Simulation summary

roaldite (Fe$_{4}$N) | r²SCAN | phonon contribution to the Helmholtz free energy (T = 50 K): 52 meV atom⁻¹ | phonon contribution to the Helmholtz free energy (T = 100 K): 49 meV atom⁻¹ | phonon contribution to the Helmholtz free energy (T = 200 K): 36 meV atom⁻¹ | phonon contribution to the Helmholtz free energy (T = 298 K): 13 meV atom⁻¹ | phonon contribution to the Helmholtz free energy (T = 600 K): -94 meV atom⁻¹ | phonon contribution to the Helmholtz free energy (T = 1000 K): -294 meV atom⁻¹
CdSeO4 in Pmn21 | r²SCAN (remark: without LO-TO splitting) | highest-frequency Γ mode without LO–TO splitting: 895 1/cm
rhombohedral Tl$_{3}$AsS$_{3}$ in R3m | r²SCAN+rVV10 and r²SCAN | elastic stiffness C11: 40.8 GPa | elastic stiffness C12: 17.0 GPa | elastic stiffness C13: 20.1 GPa | elastic stiffness C33: 36.9 GPa | elastic stiffness C44: 8.5 GPa | elastic stiffness C14: -0.4 GPa
monoclinic LiYO$_{2}$, at T = 300 K | r²SCAN | upper cut-off frequency enclosing 50% of the integrated spectral thermal conductivity κ(ω): 72 1/cm | upper cut-off frequency enclosing 90% of the integrated spectral thermal conductivity κ(ω): 207 1/cm
monoclinic K$_{2}$CN$_{2}$ in C2/m | r²SCAN | highest phonon frequency ω$_{max}$: 2098 1/cm | maximum ω$_{LO}$(Γ): 2098 1/cm | mean phonon frequency: 419 1/cm | Θ$_{D}$ from the first moment of the phonon DOS: 804 K | largest gap in the vibrational density of states (VDOS): 721 1/cm | zero-point energy: 77.9 meV atom⁻¹
Ca3SbP in Pnma | r²SCAN+rVV10 | highest phonon frequency ω$_{max}$: 345 1/cm | maximum ω$_{LO}$(Γ): 345 1/cm | mean phonon frequency: 162 1/cm | Θ$_{D}$ from the first moment of the phonon DOS: 311 K | largest gap in the vibrational density of states (VDOS): 0 1/cm | zero-point energy: 30.2 meV atom⁻¹
cubic BaSrCaSeO$_{6}$ in F$\bar{4}$3m | r²SCAN | phonon contribution to the Helmholtz free energy (T = 50 K): 61 meV atom⁻¹ | phonon contribution to the Helmholtz free energy (T = 100 K): 59 meV atom⁻¹ | phonon contribution to the Helmholtz free energy (T = 200 K): 47 meV atom⁻¹ | phonon contribution to the Helmholtz free energy (T = 298 K): 28 meV atom⁻¹ | phonon contribution to the Helmholtz free energy (T = 600 K): -68 meV atom⁻¹ | phonon contribution to the Helmholtz free energy (T = 1000 K): -252 meV atom⁻¹
orthorhombic Ba$_{3}$SeS$_{2}$ in Immm | r²SCAN+rVV10 | average second-order on-site IFC of Ba atoms: 71 N/m | average second-order on-site IFC of Se atoms: 66 N/m | average second-order on-site IFC of S atoms: 58 N/m
monoclinic Ba(N$_{3}$)$_{2}$ in P2$_{1}$/m | r²SCAN | constant-volume specific heat (Cv, 298 K): 0.541 J/(g K)
tetragonal InPS$_{4}$ in I$\bar{4}$ | r²SCAN (remark: signs depend on the cell's orientation) | NLO coefficient d31: -20.2 pm/V | NLO coefficient d14: -19.8 pm/V
monoclinic Lu$_{15}$YO$_{24}$ in C2 | r²SCAN | closest Lu–O contact distance: 2.19 Å | closest Y–O contact distance: 2.23 Å
rhombohedral Zr$_{2}$CN in R$\bar{3}$m | r²SCAN | electron-phonon resistivity at 300 K: 13.0 μΩ cm
tetragonal Sr$_{2}$PdPt$_{3}$Al$_{4}$ in P$\bar{4}$m2 | PBEsol+SOC | phonon energy ħω below which 50% of the resistivity ρ(77 K) arises: 7.9 meV
MnSnGeO5 in C2/c | r²SCAN+U (remark: has imaginary modes; without LO-TO splitting) | highest-frequency Γ mode without LO–TO splitting: 836 1/cm
tetragonal K$_{3}$Mn$_{2}$Cl$_{7}$ in I4/mmm | r²SCAN+U+rVV10 | dν/dP of the highest-wavenumber mode: 21.9 cm-1/GPa | mode Grüneisen parameter of the highest-frequency phonon: 2.39 | lowest Grüneisen parameter among modes from 50 cm-1 upward: 0.4 | volumetric elastic modulus: 29 GPa
Li3AlGeO5 in Pna21 | r²SCAN | maximum Pockels coefficient r$_{max}$: 1.85 pm/V | maximum n³r: 8.77 pm/V | largest electro-optic n³r normalised to the permittivity along the field: 1.28 pm/V
orthorhombic Y$_{2}$WO$_{6}$ in P2$_{1}$2$_{1}$2$_{1}$ | r²SCAN | wavenumber of the most intense infrared band: 369 1/cm | integrated molar absorption coefficient of the strongest IR band: 627 km/mol | total infrared intensity: 9449 km/mol | highest polar longitudinal optical phonon frequency: 842 1/cm
monoclinic Co$_{4}$MnS$_{8}$ in C2/m, at T = 300 K | r²SCAN (remark: metallic, and in good metals electrons carry most of the heat; the lattice part leaves out scattering by electrons, so may be too high) | κ$_{L}$ along a in a single 100 nm grain: 1.6 W m-1 K-1 | single-grain lattice thermal conductivity κ$_{l}$ (b axis, 100 nm grain): 9.3 W m-1 K-1 | c-axis κ$_{ph}$ within one 100 nm crystallite: 6.3 W m-1 K-1
Ba3Zr2O7 in I4/mmm, electrons | HSE06+SOC | (PF/τ)_max (600 K, abs(S) ≥ 100 μV/K): 14 ×10¹⁰ W/(m K² s) | (PF/τ)_max (900 K, abs(S) ≥ 100 μV/K): 31 ×10¹⁰ W/(m K² s)
SrAu5 in P6/mmm | r²SCAN | ρ (I ∥ a) at 300 K: 26 μΩ cm | c-axis resistivity at 300 K: 8.7 μΩ cm
cubic MgNbRuIn in F$\bar{4}$3m | r²SCAN | max. longitudinal piezo coefficient e: 3.73 C m⁻² | max. longitudinal piezo coefficient d: 25.3 pC/N | max. shear d coefficient: 43.9 pC/N | abs(d$_{h}$): 0.0 pC/N | piezoelectric voltage constant g$_{33}$ maximized over crystal orientation: 41.2 mV m/N | maximum k_t²: 10.5 %
orthorhombic TiNiSi in Pnma | r²SCAN+SOC (remark: The undoped crystal's own electrons and holes change the coefficient by 10 μV/K or more up to 10²¹ per cm³ at 300 K, up to 10²¹ at 600 K and up to 10²¹ at 900 K, and the second set's often at heavier doping and lower temperature too. Those values, of which some even have their sign reversed, hang on the overlap, and on giving electrons and holes the same relaxation time. HSE06 gives these bands no gap) | thermopower S (undoped, T = 300 K): -26 μV K⁻¹ | thermopower S (undoped, T = 600 K): -30 μV K⁻¹ | thermopower S (undoped, T = 900 K): -32 μV K⁻¹
LaAgO3 in Pbcm | r²SCAN | wavenumber of the most intense infrared band: 567 1/cm | integrated molar absorption coefficient of the strongest IR band: 638 km/mol | total infrared intensity: 3329 km/mol | highest polar longitudinal optical phonon frequency: 648 1/cm
trigonal U$_{2}$AsN$_{2}$ in P$\bar{3}$m1 | r²SCAN | E$_{f}$: -1.57 eV/atom
orthorhombic GeAsS in Pnna, holes | r²SCAN+SOC | 600 K Seebeck coefficient when doped to 1e+18 carriers per cubic centimeter: 740 μV K⁻¹ | 600 K Seebeck coefficient when doped to 1e+19 carriers per cubic centimeter: 542 μV K⁻¹ | 600 K Seebeck coefficient when doped to 1e+20 carriers per cubic centimeter: 346 μV K⁻¹ | 600 K Seebeck coefficient when doped to 1e+21 carriers per cubic centimeter: 160 μV K⁻¹
cubic ZrRuTe in F$\bar{4}$3m, at T = 600 K | r²SCAN | heat-carrier mean free path (median): 25 nm | median v$_{g}$ (heat carriers): 2.7 km s⁻¹ | median relaxation time τ of the heat carriers: 7.4 ps
monoclinic Sc$_{4}$N$_{2}$S$_{3}$ in C2/m | r²SCAN (remark: without LO-TO splitting) | highest-frequency Γ mode without LO–TO splitting: 734 1/cm
tetragonal K$_{4}$Mn$_{3}$F$_{12}$ in I4$_{1}$/amd | r²SCAN+U and HSE06 (remark: has imaginary modes) | high-frequency dielectric constant: 2.20 | index of refraction (n): 1.48 | birefringence: 0.064 | reflectivity below the band gap: 0.038 | electronic polarizability: 19.4 Å³ per formula unit | highest polar longitudinal optical phonon frequency: 643 1/cm
orthorhombic BaLaAuTeSe$_{2}$ in Cmcm, electron transport | r²SCAN+SOC | 600 K Seebeck coefficient when doped to 1e+18 carriers per cubic centimeter: -614 μV K⁻¹ | 600 K Seebeck coefficient when doped to 1e+19 carriers per cubic centimeter: -417 μV K⁻¹ | 600 K Seebeck coefficient when doped to 1e+20 carriers per cubic centimeter: -225 μV K⁻¹ | 600 K Seebeck coefficient when doped to 1e+21 carriers per cubic centimeter: -63 μV K⁻¹
tetragonal CaScS$_{2}$F in P4/nmm | r²SCAN | highest phonon frequency ω$_{max}$: 472 1/cm | maximum ω$_{LO}$(Γ): 472 1/cm | mean phonon frequency: 228 1/cm | Θ$_{D}$ from the first moment of the phonon DOS: 438 K | largest gap in the vibrational density of states (VDOS): 0 1/cm | zero-point energy: 42.4 meV atom⁻¹
orthorhombic Ga$_{2}$TaSbO$_{8}$ in Cmmm, electron transport | r²SCAN+SOC | 300 K Seebeck coefficient when doped to 1e+18 carriers per cubic centimeter: -480 μV K⁻¹ | 300 K Seebeck coefficient when doped to 1e+19 carriers per cubic centimeter: -286 μV K⁻¹ | 300 K Seebeck coefficient when doped to 1e+20 carriers per cubic centimeter: -129 μV K⁻¹ | 300 K Seebeck coefficient when doped to 1e+21 carriers per cubic centimeter: -46 μV K⁻¹
cubic Ti$_{3}$VN$_{4}$ in Pm$\bar{3}$m, nitrogen 1s core state, reference: TiN, in space group 225 | r²SCAN | binding energy E$_{B}$ (E$_{F}$ = 0): 397.10 eV | core-level shift: -0.07 eV | initial-state contribution to the core-level shift: -0.09 eV | relaxation contribution to the binding energy shift: 0.02 eV